Task: estimate the transition-state theory on PBEsol with r2SCAN+rVV10's prefactor result for a lone Al ad-atom on Mg(0001) (remark: the same calculation in r2SCAN+rVV10 missed its lab check on barriers; only a scale, as the barrier is under 3 kT).
Answer: adatom hop rate per path along the easy diffusion direction at 25 °C 1.3e+12 s⁻¹, adatom hop rate per path along the easy diffusion direction at 100 °C 1.5e+12 s⁻¹, adatom hop rate per path along the easy diffusion direction at 250 °C 1.7e+12 s⁻¹ and adatom hop rate per path along the easy diffusion direction at 400 °C 1.8e+12 s⁻¹

Q: What does DD-r2SCAN give for the Cu$_{\mathrm{Ga}}$ defect in GaAs (gallium(III) arsenide) (net magnetization 2 μB (q = 0), 1 μB (q = -1)) (remark: such values missed their lab check)?
A: The PL FWHM (0 K, electron capture, initial charge 0) is 0.09 eV and the luminescence band width at 0 K for capture of a hole by the defect with charge -1 is 0.08 eV.

Task: estimate the LAK on r2SCAN geometries result for an O atom (bonded to 4 Zn; 3.78 Å from the defect) (the lower in coupling of 2 such) at interstitial H (charge -1; as a hydroxyl; nearest metals Zn at 2.3 Å, Zn at 2.4 Å, Zn at 2.6 Å, Ga at 2.6 Å and Zn at 2.6 Å) in a-Ga-Zn-O (cation ratio Ga:Zn = 1:5) (remark: such values missed their lab check; a learned potential made the glass; metals trap two of the electrons, and in HSE06 such forms are almost never as stable as charge +1; includes a lasting rearrangement of the glass).
Answer: ¹⁷O quadrupole coupling C_Q (eQV_zz/h) -0.89 MHz

Q: What does DD-r2SCAN give for the Cu$_{\mathrm{Al}}$ defect in rhombohedral lanthanum aluminum oxide [R$\bar{3}$c] (net magnetization 2 μB (q = 0), 1 μB (q = -1))?
A: The (0/-1) thermodynamic transition level above the valence band edge is 2.44 eV and the (0/-1) thermodynamic transition level below the conduction band edge is 3.80 eV.

Q: What does rev-vdW-DF2 give for NH$_{2}$ adsorbed on (111)-oriented iridium after prior adsorption of 1.2 C₅H₅ groups per nm² (lateral cell area: 1.61 nm²) (remark: this method missed its lab check on clean surfaces; the clean surface's cell may differ in width)?
A: The coverage-induced change in adsorption energy from the clean surface (positive if weaker) is 0.18 eV.

Q: What does rev-vdW-DF2//r2SCAN+rVV10 give for the ligand transfer O* + SF4 → O-SF3* + F*, which hands F to a top Co atom (originally bonded to 5 O) on clean CoO(100) (A = 1.42 nm² per surface cell) (remark: not checked against measurements; includes a rearrangement of the surface; other bonds change too)?
A: The best-site reaction energy, ΔE$_{r}$, with the separated reactants as the zero of energy is -1.66 eV.

Task: estimate the HSE06 on r2SCAN geometries result for an O atom (bonded to 5 In at 2.22 to 2.52 Å) in non-crystalline In$_{2}$O$_{3}$ (undefected host, quenched structure no. 6) (remark: such values missed their lab check; a learned potential made the glass).
Answer: ¹⁷O quadrupole coupling C_Q (eQV_zz/h) -2.93 MHz

Task: estimate the r2SCAN+rVV10 result for the reaction Si-C + HCl → Si-Cl + H-C of one molecule with one Si-C bond in amorphous SiOCN containing 11 atomic percent hydrogen (modeled as Si$_{40}$O$_{40}$N$_{18}$C$_{10}$H$_{14}$) (post-reaction structure, single representative site, starting from Si-C length 1.88 Å, attacked Si coordination 2 O + 2 C, leaving C coordination 2 H + 2 Si, angles at C of 106, 107 and 120 deg to the bond) (remark: the glass is a bond-switching model).
Answer: Si···C separation of the attacked centre and the leaving atom 3.44 Å, r(Si_attacked–Cl_molecule) 2.06 Å, separation between the incoming molecule's Cl and the transferred H 2.28 Å and r(leaving C···transferred H) 1.07 Å

Q: What does r2SCAN+rVV10 give for a C atom (in C4H12NO3Si; bonded to 3 H and N; one of 2 alike) of the adsorbed product of the step O-SiMe2(NMe2)* + O3 → O-SiMe(NMe2)(OOOMe)* (earlier: SiMe2(NMe2)2 binds at O-H and loses NMe2 as HNMe2) on OH-terminated α-cristobalite SiO$_{2}$(101) bearing 4.9 single Si–OH groups per square nanometer (coverage 0.61 × 10¹⁴ cm⁻²) (remark: the product may have lower forms)?
A: The bond length d(C-H) is 1.09 Å, the bond length d(C-N) is 1.47 Å and the vertical position with respect to the top non-H surface atom prior to adsorption is 1.7 Å.

Task: estimate the ωB97X-D3(BJ) result for the gas-phase protolysis Si(CH3)3(N(CH3)2) + CH3CH2OH → Si(CH3)2(N(CH3)2)(OCH2CH3) + CH4.
Answer: reaction entropy change ΔS at 298 K and a pressure of 1 bar -28.4 J/(mol K) and ΔZPE_rxn -1.7 kJ mol⁻¹

Q: What does HSE06 on r2SCAN geometries give for ZnO (zinc(II) oxide) [P6$_{3}$mc] (B4 phase, fixed isotropic pressure 8 GPa, shear plane (0001), shear direction [1$\bar{1}$00], all other stresses relaxed, hydrostatic state as the reference for stress and strain) (remark: not checked against measurements)?
A: The ideal shear strength (estimated at the r2SCAN peak strain) is 7.24 GPa.

Q: What does r2SCAN+rVV10 give for one S atom on free-standing monolayer h-BN with a four-atom hole (one N and its three neighbours) (remark: not checked against measurements; roughly relaxed, and needn't be a minimum or a saddle)?
A: The energy relative to the isolated atom, pinned at the widest channel's narrowest point is -2.77 eV.